Simulation summary

| formula | case | method | remark | result |
|---|---|---|---|---|
| initially bare GaAs(110), after adsorbing 3.0 Cl per nm² | 1.35 nm² cell | r2SCAN+rVV10 | a rebuilt layer, which a real surface needn't reach; from a provisional projection | mean ICOHP per Cl–Ga bond, added Cl with 2 Ga neighbours -3.82 eV; mean BO(Cl–Ga) by ICOBI, added Cl bonded to 2 Ga 0.53 |
| GaN(0001) with a mixed termination of 75% Ga–OH and 25% Ga–H₂O, after Cl replaces 5.7 × 10¹⁴ OH per cm² | surface unit cell of 1.05 nm² | r2SCAN+rVV10 | a rebuilt layer, which a real surface needn't reach; from a provisional projection; the polar slab has an unscreened field; the starting surface has a lower form | mean ICOHP per Cl–Ga bond, added Cl with 1 Ga neighbours -6.77 eV; mean BO(Cl–Ga) by ICOBI, added Cl bonded to 1 Ga 0.85 |
| restructured clean β-Ga₂O₃(010) after O-to-Cl exchange of 7.3 O nm⁻² at 2 Cl per O removed | surface unit cell of 1.37 nm² | r2SCAN+rVV10 | a rebuilt layer, which a real surface needn't reach; from a provisional projection | mean ICOHP per Cl–Ga bond, added Cl with 2 Ga neighbours -4.41 eV; mean BO(Cl–Ga) by ICOBI, added Cl bonded to 2 Ga 0.54 |